Calculated properties

orthorhombic Sn7Ge2Si5 (space group #44), Bi(Sn) defect (site 6 of 7), 1/14 substitution | GGA-PBEsol (remark: doubtful: it relaxed to a cell whose proportions differ from the given one's by over 8%) | substitution energy 0.8 eV
alpha-cristobalite BeF2, O(F) defect, 1/16 substitution | GGA-PBEsol | substitution energy 4.0 eV